DFT results

We ran DFT (r2SCAN) on Ag2ZnAsSeS3 (Cm) (Cm order with 67% unlike pairs) and found that its near-Fermi-level density of states (DOS, window half-width ≈ 0.4 eV) is 0.280 states/eV per atom and its energy relative to the ordered P1 structure is 13.68 meV/atom.